DFT results

Formula & Space group & Functional & Energy relative to the P$\bar{4}$21m phase [meV/atom] \\
\hline
alpha-WO$_3$ & P4/ncc, #130 & r2SCAN+rVV10 & -1.55 \\